Simulation summary

When nitrogen substituting for oxygen in amorphous gallium zinc oxide with Ga:Zn = 1:1 (charge 0, with N bonded to Ga at 1.90 Å, Ga at 1.91 Å, Zn at 2.07 Å, Zn at 2.24 Å) is calculated with r²SCAN (remark: a learned potential made the glass), the Bader charge of that N is -1.25 e.